We ran r2SCAN+SOC on neutral antisite Pt on the Ti sublattice (13-fold site) in Pt4Si4Ti3 in C2/m (33-atom simulation cell) and found that its N(E) within ~0.4 eV of E_F is 0.510 states/eV per atom. When LaCrOSe2 in C2/m is calculated with PBEsol, the N(E) within ~0.4 eV of E_F is 0.112 states/eV per atom, the spin polarization ratio near the Fermi energy is 62.28 % and the max. atomic spin moment m_s is 2.856 Bohr magnetons. When Nb6RhW in I4/mmm is calculated with r2SCAN+SOC, the N(E) within ~0.4 eV of E_F is 0.742 states/eV per atom. When S8SnTaTi2 in C2/m is calculated with r2SCAN+D3(BJ), the N(E) within ~0.4 eV of E_F is 0.360 states/eV per atom. We ran r2SCAN on Ni incorporated on the Li sublattice in β-LiPb in Pm-3m (doped with 12.5% nickel) (remark: doubtful) and found that its N(E) within ~0.4 eV of E_F is 0.418 states/eV per atom. We ran r2SCAN+SOC on Zr6IrSn2 in P-62m and found that its N(E) within ~0.4 eV of E_F is 0.920 states/eV per atom. We ran HSE06+D3(BJ) on As incorporated on the Se sublattice in Mo3S7SeTa in P3m1 (1/4 substitution) and found that its N(E) within ~0.4 eV of E_F is 0.246 states/eV per atom. When MgRh4In3 in I4/mmm is calculated with PBEsol, the N(E) within ~0.4 eV of E_F is 0.269 states/eV per atom. When a neutral Cd-site vacancy (site 2 of 2) in BiCdSb in P1 (36-atom simulation cell) is calculated with r2SCAN+D3(BJ)-ATM, the N(E) within ~0.4 eV of E_F is 0.362 states/eV per atom. When Sc incorporated on the Ba sublattice in trigonal BaSi2 in P-3m1 (doped with 16.7% scandium) is calculated with PBEsol, the N(E) within ~0.4 eV of E_F is 0.337 states/eV per atom. When Fe incorporated on the vanadium sublattice in Pt6TiV in P4/mmm (1/4 substitution) is calculated with r2SCAN, the N(E) within ~0.4 eV of E_F is 0.680 states/eV per atom, the spin polarization ratio near the Fermi energy is 23.27 %, the net μ_spin per cell is 9.683 Bohr magnetons and the max. atomic spin moment m_s is 3.659 Bohr magnetons. When a neutral Ni-site vacancy in NiRh5Ta2 in Pbam (32-atom simulation cell) is calculated with r2SCAN, the N(E) within ~0.4 eV of E_F is 0.635 states/eV per atom. When Bi incorporated on the Te sublattice in CuGa2Te4 in P-42m (1/16 substitution) is calculated with HISS, the N(E) within ~0.4 eV of E_F is 0.313 states/eV per atom. When NbSi6Ti5 in Immm is calculated with HSE06, the N(E) within ~0.4 eV of E_F is 0.415 states/eV per atom. When Co2NbRu4Ta in Pmm2 is calculated with TM, the N(E) within ~0.4 eV of E_F is 1.093 states/eV per atom. When a neutral Ni-on-Si antisite in CaNi3Si2 in P6/mmm (36-atom cell) is calculated with PBEsol, the N(E) within ~0.4 eV of E_F is 0.548 states/eV per atom.